Simulation summary

hexagonal InN, positive charge carriers (holes); HSE06 + spin-orbit coupling; Seebeck coefficient at 900 K (doping 1e+18 per cm³): -95 μV/K; Seebeck coefficient at 900 K (doping 1e+19 per cm³): 519 μV/K; Seebeck coefficient at 900 K (doping 1e+20 per cm³): 360 μV/K; Seebeck coefficient at 900 K (doping 1e+21 per cm³): 175 μV/K